DFT results

We ran rev-vdW-DF2 on Mo(CH3C(CH2)(CH3)N)((CH3)3CN) adsorbed on Mo(110) (remark: a ligand is bound by another atom than usual) and found that its shortest bond between an Mo atom of the adsorbate and an Mo atom of the surface is 2.40 Å, its closest C(ads)–Mo(surf) contact is 2.29 Å, its closest H(ads)–Mo(surf) contact is 2.08 Å, its closest N(ads)–Mo(surf) contact is 2.07 Å, its d(C–H) in the adsorbate is 1.14 Å and its maximum C–C bond distance in the adsorbate is 1.55 Å. When Mo((CH3)3CNH2)((CH3)3CN)(NH2) adsorbed on Mo/N-terminated β-Mo2N(001) is calculated with rev-vdW-DF2, the shortest bond between an Mo atom of the adsorbate and an Mo atom of the surface is 2.50 Å, the closest N(ads)–Mo(surf) contact is 2.08 Å, the maximum C–C bond distance in the adsorbate is 1.54 Å, the longest Mo–N bond in the adsorbed species is 2.33 Å and the longest C–N bond in the adsorbed species is 1.51 Å. We ran rev-vdW-DF2 on Mo((CH3)3CN)2(N(CH3)2)2 adsorbed on Si-terminated Mo3Si(110) and found that its shortest bond between an Mo atom of the adsorbate and an Mo atom of the surface is 2.75 Å, its closest Mo(ads)–Si(surf) contact is 2.80 Å, its closest N(ads)–Mo(surf) contact is 2.12 Å, its closest N(ads)–Si(surf) contact is 1.84 Å, its carbon–carbon bond length in the adsorbate is 1.54 Å and its longest Mo–N bond in the adsorbed species is 2.36 Å. When MoO2 adsorbed on the Si-terminated (10-11) surface of hexagonal MoSi2 is calculated with rev-vdW-DF2, the shortest bond between an Mo atom of the adsorbate and an Mo atom of the surface is 2.37 Å, the closest Mo(ads)–Si(surf) contact is 2.50 Å, the closest O(ads)–Si(surf) contact is 1.66 Å, the closest O(ads)–Mo(surf) contact is 2.18 Å and the longest Mo–O bond in the adsorbed species is 2.08 Å.